Calculations on Nb3Ir2PtAl2Sb (space group I-4m2) with r2SCANh yield a computed band gap Eg of 0.41 eV. With G0W0 with spin-orbit coupling, we obtain for InGaO3 (space group Pnma) a computed band gap Eg of 3.95 eV. In experiments on InGaO3 (β-Ga2O3 type, C2/m), the band gap is 3.3 eV (approximate).